First-principles data

At the rev-vdW-DF2 level, the dissociation of adsorbed SiH2I into adsorbed SiH2 and I on Mo/Si-terminated tetragonal MoSi2(110) shows a length of the breaking Si-I bond in the transition state of 4.01 Å, an imaginary frequency of the transition state (magnitude, rigid slab) of 91 cm-1, a q_Bader(ads) at the TS of -0.43 e and a change in forward activation energy on including zero-point energy of -0.03 eV. At the rev-vdW-DF2 level, I atom transfer from adsorbed SiHI to the Si-terminated TaSi2(10-12) surface, leaving SiH* shows a length of the breaking Si-I bond in the transition state of 2.71 Å, an imaginary frequency of the transition state (magnitude, rigid slab) of 30 cm-1, a q_Bader(ads) at the TS of -0.24 e and a change in forward activation energy on including zero-point energy of 0.01 eV. At the rev-vdW-DF2 level, the reaction SiBr2I* → SiBr2* + I* on Si-terminated NbSi2(10-12) shows a length of the breaking Si-I bond in the transition state of 3.29 Å, an imaginary frequency of the transition state (magnitude, rigid slab) of 42 cm-1, a q_Bader(ads) at the TS of -0.53 e and a change in forward activation energy on including zero-point energy of -0.01 eV. At the rev-vdW-DF2 level, SiFI2(a) → SiFI(a) + I(a) on the Si-terminated (111) face of TiSi2, Strukturbericht C54 shows a length of the breaking Si-I bond in the transition state of 3.31 Å, an imaginary frequency of the transition state (magnitude, rigid slab) of 25 cm-1, a q_Bader(ads) at the TS of -0.56 e and a change in forward activation energy on including zero-point energy of 0.00 eV. At the rev-vdW-DF2 level, SiI2CH2CHCH2* → SiICH2CHCH2* + I* on the Ni/Si-terminated NiSi(010) surface (lattice parameters b < a < c) shows a length of the breaking Si-I bond in the transition state of 2.77 Å, an imaginary frequency of the transition state (magnitude, rigid slab) of 7 cm-1, a q_Bader(ads) at the TS of -1.15 e and a change in forward activation energy on including zero-point energy of 0.00 eV. According to rev-vdW-DF2, the elementary reaction SiI* → I* + Si* on the Si-terminated (011) surface of IrSi in the b < a < c axis setting has a length of the breaking Si-I bond in the transition state of 3.43 Å, an imaginary frequency of the transition state (magnitude, rigid slab) of 59 cm-1, a q_Bader(ads) at the TS of 0.35 e and a change in forward activation energy on including zero-point energy of -0.01 eV. At the rev-vdW-DF2 level, the reaction SiFI* → SiF* + I* on Co/Si-terminated CoSi(100) shows a length of the breaking Si-I bond in the transition state of 3.56 Å, an imaginary frequency of the transition state (magnitude, rigid slab) of 30 cm-1, a q_Bader(ads) at the TS of -0.03 e and a change in forward activation energy on including zero-point energy of -0.01 eV. According to rev-vdW-DF2, the reaction SiH3I* → SiH3* + I* on Si-terminated NiSi2(111) has a length of the breaking Si-I bond in the transition state of 2.64 Å, an imaginary frequency of the transition state (magnitude, rigid slab) of 139 cm-1, a q_Bader(ads) at the TS of -0.04 e and a change in forward activation energy on including zero-point energy of -0.03 eV. According to rev-vdW-DF2, dissociation of cyclo[C(CH2CH3)(SiI)CHCHCHCH]* into cyclo[C(CH2CH3)(Si)CHCHCHCH]* and I* on the Ni-terminated (100) slab of δ-Ni2Si (b < a < c) has a length of the breaking Si-I bond in the transition state of 2.82 Å, an imaginary frequency of the transition state (magnitude, rigid slab) of 25 cm-1, a q_Bader(ads) at the TS of 0.02 e and a change in forward activation energy on including zero-point energy of 0.02 eV. At the rev-vdW-DF2 level, the surface reaction SiCl3I* → SiCl3* + I* on the Si-terminated PtSi(011) surface (axes b < a < c) shows a length of the breaking Si-I bond in the transition state of 2.56 Å, an imaginary frequency of the transition state (magnitude, rigid slab) of 119 cm-1, a q_Bader(ads) at the TS of -0.01 e and a change in forward activation energy on including zero-point energy of -0.02 eV. At the rev-vdW-DF2 level, the surface step SiI2OC(CH3)(CHC(CH3)(O))* → SiIOC(CH3)(CHC(CH3)(O))* + I* on the Si-terminated CoSi2(111) surface shows a length of the breaking Si-I bond in the transition state of 2.83 Å, an imaginary frequency of the transition state (magnitude, rigid slab) of 17 cm-1, a q_Bader(ads) at the TS of -1.37 e and a change in forward activation energy on including zero-point energy of 0.00 eV. At the rev-vdW-DF2 level, SiF2I2* → SiF2I* + I* on Ru/Si-terminated RuSi(110) with the CsCl structure (remark: it probably has a faster way to split) shows a length of the breaking Si-I bond in the transition state of 2.98 Å, an imaginary frequency of the transition state (magnitude, rigid slab) of 51 cm-1, a q_Bader(ads) at the TS of -0.31 e and a change in forward activation energy on including zero-point energy of -0.04 eV. At the rev-vdW-DF2 level, the reaction SiI2* → SiI* + I* on Si-terminated ZrSi2(021) (axes c < a < b) shows a length of the breaking Si-I bond in the transition state of 3.36 Å, an imaginary frequency of the transition state (magnitude, rigid slab) of 27 cm-1, a q_Bader(ads) at the TS of -0.79 e and a change in forward activation energy on including zero-point energy of -0.01 eV. According to rev-vdW-DF2, dissociation of adsorbed SiBrI into SiBr* and I* on Si-terminated t-WSi2(112) (tetragonal) (remark: the saddle is mainly another motion than the bond's breaking) has a length of the breaking Si-I bond in the transition state of 2.62 Å, an imaginary frequency of the transition state (magnitude, rigid slab) of 18 cm-1, a q_Bader(ads) at the TS of -0.26 e and a change in forward activation energy on including zero-point energy of -0.01 eV. According to rev-vdW-DF2, the reaction SiI* → I* + Si* on Mo(110) (remark: the saddle is mainly another motion than the bond's breaking) has a length of the breaking Si-I bond in the transition state of 2.52 Å, an imaginary frequency of the transition state (magnitude, rigid slab) of 30 cm-1, a q_Bader(ads) at the TS of -0.40 e and a change in forward activation energy on including zero-point energy of 0.00 eV. According to rev-vdW-DF2, the reaction SiClI3* → SiClI2* + I* on Si-terminated MnP-type RhSi(011) (axes b < a < c) (remark: a reactant or product has no intact minimum; further bonds break past the saddle) has a length of the breaking Si-I bond in the transition state of 2.68 Å, an imaginary frequency of the transition state (magnitude, rigid slab) of 13 cm-1, a q_Bader(ads) at the TS of -0.11 e and a change in forward activation energy on including zero-point energy of -0.01 eV.